crystal & space group & case & method & remark & result \\
\hline
VMoPt14 & P4/mmm & neutral Pt vacancy (site 4 of 5), 32-atom cell & r²SCAN & - & average outward breathing displacement of the defect's nearest neighbours -0.075 angstrom; max. displacement of host atoms 0.092 angstrom \\
SnPt4Se10 & P-3m1 & neutral Se vacancy (site 4 of 5), 45-atom cell, from the pure elements & rev-vdW-DF2 & doubtful: it includes the strain energy of another functional's geometry & defect formation energy 1.97 eV \\
Ta$_3$W$_2$Ru(110) & P4/mmm & slab thickness = 6.8 Å & HSEsol & - & computed band gap E$_g$ 0.00 eV \\
Mg$_2$Rh$_3$Si(010) & Cmmm & slab thickness = 6.3 Å & r²SCAN & - & workfunction 4.46 eV \\
CdHg$_3$STe$_3$ & Amm2 & - & BEEF-vdW & - & computed band gap E$_g$ 0.00 eV \\
CsAuTe2Se & C2/c & (010) surface, 13.2 Å film & HSE & - & electron affinity (EA) 2.86 eV \\
Ra$_2$Sn(111) & Fm$\bar{3}$m & slab thickness = 9.8 Å & r²SCAN & - & ionization potential (IP) 2.12 eV \\
Ag$_7$In$_2$Ga$_2$Sn & Cmmm & $\mathrm{Pt_{Ag}}$ (next to 8 Ag and 4 Sn), 1-in-14 replacement & DFT-LDA & doubtful: it includes the strain energy of another functional's geometry & substitution energy -0.38 eV \\
Sc4FeBi & C2/c & - & HSE & doubtful: it includes the strain energy of another functional's geometry & formation energy -0.21 eV per atom \\
Sn$_4$Te$_5$ & P$\bar{3}$m1 & $\mathrm{S_{Te}}$ (site 1 of 3), 20% S doping & rev-vdW-DF2 & - & DOS near E$_F$ (about ±0.4 eV) 0.481 states/eV per atom \\
SrMgAu$_2$Ge$_2$(11$\bar{2}$0) & P$\bar{3}$m1 & slab thickness = 6.6 Å & r²SCAN+SOC & - & DOS near E$_F$ (about ±0.2 eV) 0.480 states/eV per atom \\
IrRhGe$_4$(100) & I4$_1$/amd & slab thickness = 8.3 Å & HSE & - & computed band gap E$_g$ 0.00 eV \\